First-principles data

the Mn₃Pt₂Ni₅(110) surface in Pmmm, no. 47 (thickness t = 4.2 Å) was studied in GGA-PBEsol, where its magnetization M equals 1.45 μ_B/atom.

A (100) film of WPt2Ni (about 10 Å thick ({110} on the underlying tetragonal axes)) was studied in HSE, where its electron work function equals 5.38 eV.

FeCu₈ in I4/mmm, no. 139 was studied in HSE (remark: not the ground state), where its DOS near E_F (about ±0.2 eV) equals 0.272 states/eV per atom, its spin polarisation in the vicinity of the Fermi level equals -16.85 % and its largest on-site spin moment equals 3.412 μ_B.

Within HSE, a neutral Fe monovacancy in Yb₂FeS₄ in Fd3̄m, no. 227 (supercell of 28 atoms) (remark: 4f moments left out) is found to have a total spin moment m_s of the cell of 14 μ_B and a largest on-site spin moment of 3.878 μ_B.

Within vdW-DF3-opt2, TiRh₂Sn in I4/mmm, no. 139 is found to have a DOS near E_F (about ±0.2 eV) of 0.615 states/eV per atom and an average Fermi velocity of 2.431 10⁵ m/s.

Within GGA-PBEsol, vacancy-ordered double perovskite Rb2TiCl6 in Fm-3m is found to have a polycrystalline P-wave velocity of 2.867 km s⁻¹, a transverse wave speed c_T in a polycrystalline solid of 1.594 km s⁻¹ and a θ_D^el of 176.9 K.

Within PET-OMat-S (machine-learned potential), Cu3Al in Immm is found to have a mean atomic volume of 12.4 Å³/atom.

the LaYBi(001) surface in I4/mmm, no. 139 (thickness t = 8.9 Å) was studied in HSEsol+SOC, where its electron work function equals 2.64 eV.

Rh₃Sn₄ in R3̄m, no. 166 was studied in SOGGA, where its calculated VBM–CBM gap equals 0.00 eV.

A neutral Fe monovacancy (site 2 of 5) in Fe₇NiB₄ in Amm2, no. 38 (supercell of 36 atoms) was studied in r2SCAN+rVV10, where its DOS near E_F (about ±0.4 eV) equals 0.455 states/eV per atom, its spin polarisation in the vicinity of the Fermi level equals -42.53 %, its total spin moment m_s of the cell equals 47.68 μ_B and its largest on-site spin moment equals 2.717 μ_B.

The (001) surface of TaRh2 in I41/amd (17.9 Å film) was studied in r2SCAN+SOC, where its DOS near E_F (about ±0.2 eV) equals 0.520 states/eV per atom.

Within r²SCAN, LaMn₂BSi₂ in P4/mmm, no. 123 (remark: doubtful) is found to have a DOS near E_F (about ±0.4 eV) of 0.417 states/eV per atom and a spin polarisation in the vicinity of the Fermi level of 7.23 %.

Within optB88-vdW, neutral N on the C site in Hf₃C₂N in P3̄m1, no. 164 (54-site supercell, all Δμ = 0 relative to the elemental phases) (remark: doubtful: it includes the strain energy of another functional's geometry) is found to have a ΔE_f of -1.91 eV.

A neutral Cu interstitial defect in TlGeSbBr₆ in P312, no. 149 (27-site supercell, all Δμ = 0 relative to the elemental phases) was studied in r²SCAN, where its ΔE_f equals 2.24 eV.

TiNbMoZn in P4mm, no. 99 was studied in r²SCAN, where its mean atomic volume equals 16.0 Å³/atom.

A neutral Te monovacancy (site 1 of 5) in W₃MoS₃Te₅ in P1, no. 1 (24-site supercell, all Δμ = 0 relative to the elemental phases) was studied in HSE (remark: doubtful: it includes the strain energy of another functional's geometry), where its ΔE_f equals 2.59 eV.